the U(P2S6)2(101) surface [I41/a, No. 88] (2 S termination above S and P, from the bulk band edges) was studied in r²SCAN+rVV10, where its electron affinity equals 5.5 eV.

H_i in RbAg3S2 [C2/m, No. 12] (in the growth regime where the defect forms most readily) was studied in r²SCAN with HSE06 band edges (remark: further charges may be stable), where its formation energy with Fermi level in mid gap equals 1.04 eV.

Within r²SCAN, the Nb3O5(001) surface [Cc, No. 9] (O termination above Nb and, on the other side, O termination above Nb and O) is found to have a mean surface energy of 1.28 J/m² and a mean tensile surface stress averaged over directions of -1.6 N/m.

Within r²SCAN+rVV10 with HSE06 band edges, Ge_i in In2GeSe [I-42d, No. 122] (in the growth regime where the defect forms most readily) (remark: further charges may be stable) is found to have a formation energy with Fermi level at valence band top (charge +4) of 2.02 eV, a formation energy with Fermi level at valence band top (charge +2) of 1.04 eV, a formation energy with Fermi level at valence band top (charge +1) of 1.51 eV and a formation energy with Fermi level at valence band top (charge 0) of 2.00 eV.